PET-OMat-S (machine-learned potential) gives LiAg6Cd (space group P4/mmm) a shear modulus (VRH average) of 20.26 GPa, an aggregate Young's modulus Y (VRH) of 55.48 GPa, a second-order elastic constant C$_{11}$ of 85.52 GPa, a second-order elastic constant C$_{12}$ of 62.78 GPa, a second-order elastic constant C$_{13}$ of 64.25 GPa and a second-order elastic constant C$_{33}$ of 82.91 GPa.
PET-MAD-S 1.6 (machine-learned potential) predicts that Ir$_{2}$PtPdSi$_{4}$ (space group #6) has a shear modulus (VRH average) of 98.91 GPa, an aggregate Young's modulus Y (VRH) of 249.2 GPa, an isotropic Poisson ratio (VRH) of 0.260, a polycrystalline longitudinal sound velocity of 5.184 km s⁻¹, a speed of sound (shear waves, polycrystal) of 2.952 km s⁻¹ and a Θ$_{D}$ (elastic) of 399.7 K.
DFT-LDA gives rock-salt BN a shear modulus (VRH average) of 358.6 GPa, an aggregate Young's modulus Y (VRH) of 835.6 GPa, an energy per atom referenced to the R3m structure of 1644 meV per atom and an isotropic Poisson ratio (VRH) of 0.165. In the lab, BN (cubic, F-43m) shows a shear modulus of 409 GPa (isotropic average) and a Poisson's ratio of 0.121 (298 K, isotropic aggregate average from single-crystal elastic constants). In the lab, BN (hexagonal, P63/mmc) shows a Young's modulus of 33.9 GPa (ceramic, 296 K, hot-pressed, anisotropic, perpendicular direction).
MACE-MPA-0 (machine-learned potential) gives LiOs$_{2}$CuO$_{6}$ (space group #155) a shear modulus (VRH average) of 66.37 GPa, an aggregate Young's modulus Y (VRH) of 178.7 GPa, a second-order elastic constant C$_{11}$ of 333.8 GPa, a second-order elastic constant C$_{12}$ of 183.8 GPa, a second-order elastic constant C$_{13}$ of 158.5 GPa and a second-order elastic constant C$_{33}$ of 186.6 GPa.
DFT-LDA predicts that tetragonal perovskite RbTaO3 (space group P4mm) has a shear modulus (VRH average) of 122.5 GPa, an aggregate Young's modulus Y (VRH) of 303.1 GPa, an energy per atom referenced to the Amm2 structure of 0.02 meV per atom, an isotropic Poisson ratio (VRH) of 0.237 and a polycrystalline longitudinal sound velocity of 6.583 km s⁻¹.
MACE-MPA-0 (machine-learned potential) gives ordered Hf$_{0.25}$Zr$_{0.75}$Si (space group #6) a shear modulus (VRH average) of 103.1 GPa, an aggregate Young's modulus Y (VRH) of 251.5 GPa, an isotropic Poisson ratio (VRH) of 0.219, a polycrystalline longitudinal sound velocity of 6.534 km s⁻¹, a speed of sound (shear waves, polycrystal) of 3.919 km s⁻¹ and a Θ$_{D}$ (elastic) of 497.7 K.
MACE-MPA-0 (machine-learned potential) gives ordered Ge$_{0.875}$Sn$_{0.125}$ (space group #156) a shear modulus (VRH average) of 34.89 GPa, an aggregate Young's modulus Y (VRH) of 89.22 GPa, a second-order elastic constant C$_{11}$ of 114.7 GPa, a second-order elastic constant C$_{12}$ of 45.84 GPa, a second-order elastic constant C$_{13}$ of 37.07 GPa and a second-order elastic constant C$_{33}$ of 135.7 GPa.
PET-OMat-S (machine-learned potential) predicts that Fe7Ni (space group C2/m) has a shear modulus (VRH average) of 74.88 GPa, an aggregate Young's modulus Y (VRH) of 191.0 GPa, an isotropic Poisson ratio (VRH) of 0.276, a polycrystalline longitudinal sound velocity of 5.455 km s⁻¹, a speed of sound (shear waves, polycrystal) of 3.036 km s⁻¹ and a Θ$_{D}$ (elastic) of 446.1 K.